{"formula": "K5Sr2As3", "sg": "I4/mmm", "xc": "LDA", "remark": "doubtful: it includes the strain energy of another functional's geometry", "formation energy from the elements [eV/atom]": -0.60}
{"formula": "La2InGaO6", "sg": "R3", "xc": "MACE-MPA-0 (machine-learned potential)", "average volume per atom [Å3/atom]": 14.5}
{"formula": "cubic LaAlO3", "sg": "Pm-3m", "case": "-1.5% biaxial strain in the (001) plane", "xc": "PBEsol", "strain energy per atom [meV/atom]": 6.612, "⟨σ_∥⟩ (tension positive) [GPa]": -6.483}
{"formula": "ScBi2FeO6", "sg": "R3", "case": "+1% biaxial strain in the (0001) plane", "xc": "PBE", "(0001) out-of-plane strain [%]": -0.576}
{"formula": "Fe₂Co₃Ni", "sg": "Cm, No. 8", "xc": "PBE", "total density of states (TDOS) at E_F [states/eV per atom]": 0.969, "spin polarization near E_F [%]": -69.42, "largest atomic spin magnetic moment [μ_B]": 2.633}
{"formula": "Li₂GeMoO₆", "sg": "R-3, No. 148", "case": "+1.5% shear strain between [11-20] and [1-100]", "xc": "optB88-vdW", "strain energy per atom [meV/atom]": 0.764, "shear stress [GPa]": 1.666}
{"formula": "Ge₅Si", "sg": "Imm2, No. 44", "case": "+0.75% biaxial strain in the (001) plane", "xc": "PBEsol", "remark": "without LO-TO splitting", "ω_max(Γ) [cm^-1]": 381}
{"formula": "GaCu3", "sg": "Pm-3m", "xc": "PBE", "lowest Γ-point phonon frequency excluding acoustic modes (imaginary reported as negative) [cm^-1]": 142.4}
{"formula": "Eu₂Ni₇In₁₆", "sg": "Cmmm, No. 65", "xc": "PBE+U", "unit-cell parameter a [Å]": 11.97, "b [Å]": 19.92, "cell length c [Å]": 4.417}
{"formula": "YSc2In2N5", "sg": "Imm2", "case": "+1% biaxial strain in the (001) plane", "xc": "r2SCAN", "electron effective mass [m_0]": 0.33}
{"formula": "ordered CdS₀.₅Se₀.₅", "sg": "P-4m2, No. 115", "case": "+2% uniaxial strain along [100]", "xc": "PBE", "lowest Γ-point phonon frequency excluding acoustic modes (imaginary reported as negative) [cm^-1]": 45.88}
{"formula": "AlB5N6", "sg": "Cm", "xc": "HSE06@PBE", "calculated E_g^dir [eV]": 4.290}